crystal; symmetry; theory; remark; result
B2 NiAl; -; DFT-r2SCAN; metallic, and in good metals electrons carry most of the heat; "κel at 300 K from the Wiedemann–Franz relation 130 W/mK; bulk modulus divided by modulus of rigidity 2.11; speed of longitudinal sound waves 6.92 km/s; transverse speed of sound 3.73 km/s; vm 4.16 km/s; characteristic Debye temperature Θ 546 K; minimum phonon thermal conductivity 1.5 W/mK"
YRh2; Fd-3m; DFT-r2SCAN; metallic, and in good metals electrons carry most of the heat; "κel at 300 K from the Wiedemann–Franz relation 30 W/mK; bulk modulus divided by modulus of rigidity 2.53; speed of longitudinal sound waves 5.24 km/s; transverse speed of sound 2.66 km/s; vm 2.98 km/s; characteristic Debye temperature Θ 342 K; minimum phonon thermal conductivity 0.87 W/mK"
tetragonal Mg3 Rh4 Si1; I4/mmm; DFT-r2SCAN; metallic, and in good metals electrons carry most of the heat; "κel at 300 K from the Wiedemann–Franz relation 160 W/mK; bulk modulus divided by modulus of rigidity 1.85; speed of longitudinal sound waves 5.94 km/s; transverse speed of sound 3.33 km/s; vm 3.71 km/s; characteristic Debye temperature Θ 459 K; minimum phonon thermal conductivity 1.2 W/mK"
tetragonal As2 Sc3 Te1; I4/mmm; DFT-r2SCAN; metallic, and in good metals electrons carry most of the heat; "κel at 300 K from the Wiedemann–Franz relation 34 W/mK; bulk modulus divided by modulus of rigidity 1.50; speed of longitudinal sound waves 5.50 km/s; transverse speed of sound 3.27 km/s; vm 3.62 km/s; characteristic Debye temperature Θ 384 K; minimum phonon thermal conductivity 0.85 W/mK"
Zr6PdIn; Pm-3; DFT-r2SCAN; metallic, and in good metals electrons carry most of the heat; "κel at 300 K from the Wiedemann–Franz relation 9.1 W/mK; bulk modulus divided by modulus of rigidity 2.59; speed of longitudinal sound waves 4.69 km/s; transverse speed of sound 2.37 km/s; vm 2.65 km/s; characteristic Debye temperature Θ 285 K; minimum phonon thermal conductivity 0.68 W/mK"
tetragonal B4 Ni1 Sm1; I4/mmm; DFT-r2SCAN; metallic, and in good metals electrons carry most of the heat; "κel at 300 K from the Wiedemann–Franz relation 22 W/mK; bulk modulus divided by modulus of rigidity 1.27; speed of longitudinal sound waves 7.66 km/s; transverse speed of sound 4.75 km/s; vm 5.24 km/s; characteristic Debye temperature Θ 716 K; minimum phonon thermal conductivity 2.0 W/mK"
monoclinic ordered Zr0.25Ti0.75Si; Pm; DFT-r2SCAN; metallic, and in good metals electrons carry most of the heat; "κel at 300 K from the Wiedemann–Franz relation 33 W/mK; bulk modulus divided by modulus of rigidity 1.50; speed of longitudinal sound waves 7.86 km/s; transverse speed of sound 4.67 km/s; vm 5.17 km/s; characteristic Debye temperature Θ 618 K; minimum phonon thermal conductivity 1.5 W/mK"
monoclinic N3 Sc2 Ti2; C2/m; DFT-r2SCAN; metallic, and in good metals electrons carry most of the heat; "κel at 300 K from the Wiedemann–Franz relation 17 W/mK; bulk modulus divided by modulus of rigidity 1.38; speed of longitudinal sound waves 9.11 km/s; transverse speed of sound 5.53 km/s; vm 6.11 km/s; characteristic Debye temperature Θ 795 K; minimum phonon thermal conductivity 2.1 W/mK"
orthorhombic Lu1 Si1; Cmcm; DFT-r2SCAN; metallic, and in good metals electrons carry most of the heat; "κel at 300 K from the Wiedemann–Franz relation 38 W/mK; bulk modulus divided by modulus of rigidity 1.37; speed of longitudinal sound waves 4.87 km/s; transverse speed of sound 2.96 km/s; vm 3.27 km/s; characteristic Debye temperature Θ 360 K; minimum phonon thermal conductivity 0.82 W/mK"
tetragonal Mo1 Nb2 Si2; P4/mbm; DFT-r2SCAN; metallic, and in good metals electrons carry most of the heat; "κel at 300 K from the Wiedemann–Franz relation 18 W/mK; bulk modulus divided by modulus of rigidity 1.66; speed of longitudinal sound waves 7.31 km/s; transverse speed of sound 4.23 km/s; vm 4.69 km/s; characteristic Debye temperature Θ 562 K; minimum phonon thermal conductivity 1.4 W/mK"
Au2Sn; I4/mmm; DFT-r2SCAN; metallic, and in good metals electrons carry most of the heat; "electronic contribution to the thermal conductivity (WF law, PBEsol, 300 K) 62 W/mK; bulk modulus divided by modulus of rigidity 4.68; speed of longitudinal sound waves 2.95 km/s; transverse speed of sound 1.20 km/s; vm 1.36 km/s; characteristic Debye temperature Θ 149 K; minimum phonon thermal conductivity 0.40 W/mK"
tetragonal Au2 Ba1 In1 Zn1; I-4m2; DFT-r2SCAN; metallic, and in good metals electrons carry most of the heat; "κel at 300 K from the Wiedemann–Franz relation 26 W/mK; bulk modulus divided by modulus of rigidity 4.44; speed of longitudinal sound waves 2.89 km/s; transverse speed of sound 1.20 km/s; vm 1.36 km/s; characteristic Debye temperature Θ 139 K; minimum phonon thermal conductivity 0.35 W/mK"
orthorhombic Sc1 Zr3; Pmm2; DFT-r2SCAN; metallic, and in good metals electrons carry most of the heat; "κel at 300 K from the Wiedemann–Franz relation 13 W/mK; bulk modulus divided by modulus of rigidity 1.82; speed of longitudinal sound waves 5.12 km/s; transverse speed of sound 2.89 km/s; vm 3.21 km/s; characteristic Debye temperature Θ 333 K; minimum phonon thermal conductivity 0.74 W/mK"
hexagonal Al1 Pd2 Sr1; P63/mmc; DFT-r2SCAN; metallic, and in good metals electrons carry most of the heat; "κel at 300 K from the Wiedemann–Franz relation 68 W/mK; bulk modulus divided by modulus of rigidity 2.27; speed of longitudinal sound waves 3.96 km/s; transverse speed of sound 2.09 km/s; vm 2.33 km/s; characteristic Debye temperature Θ 248 K; minimum phonon thermal conductivity 0.58 W/mK"
hexagonal C2 P1 V4 Zn1; P-6m2; DFT-r2SCAN; metallic, and in good metals electrons carry most of the heat; "κel at 300 K from the Wiedemann–Franz relation 22 W/mK; bulk modulus divided by modulus of rigidity 1.42; speed of longitudinal sound waves 7.92 km/s; transverse speed of sound 4.77 km/s; vm 5.28 km/s; characteristic Debye temperature Θ 697 K; minimum phonon thermal conductivity 1.9 W/mK"
Y2PtSi; Amm2; DFT-r2SCAN; metallic, and in good metals electrons carry most of the heat; "κel at 300 K from the Wiedemann–Franz relation 14 W/mK; bulk modulus divided by modulus of rigidity 2.28; speed of longitudinal sound waves 4.56 km/s; transverse speed of sound 2.40 km/s; vm 2.68 km/s; characteristic Debye temperature Θ 284 K; minimum phonon thermal conductivity 0.66 W/mK"